First-principles data

crystal; symmetry; system; theory; remark; principal ⁹¹Zr hyperfine value (smallest in size) [MHz]; principal ⁹¹Zr hyperfine value (middle in size) [MHz]; principal ⁹¹Zr hyperfine value (largest in size) [MHz]
monoclinic zirconia; P21/c; La_Zr-Cl_O complex, charge +1, spin 1/2, on the O site with 3 Zr at a mean 2.09 Å, about C1 symmetry, nucleus: Zr with 6 O at 2.04 to 2.23 Å and 1 Cl at 2.60 Å, 4.94 Å from the atom with the most spin; HSE06 hybrid DFT; "this charge is never the stable one; the isotropic part is numerically unsure by about 3 MHz; the isotropic part lacks core polarization"; -5.93; -6.34; -16.5
ZrSiO4 (zirconium silicate); I41/amd; P_Si-F_O complex, charge -1, spin 1/2, about C1 symmetry, nucleus: Zr with 7 O at 2.14 to 2.33 Å and 1 F at 2.18 Å, with the most spin; HSE06 hybrid DFT; "hardly checked against measurements for such a metal; this charge is never the stable one; much of the isotropic part may be the PAW potential's error; the isotropic part is numerically unsure by about 3 MHz; the orbital term is left out, and may be large; the isotropic part lacks core polarization"; 39.2; 62.6; 86.5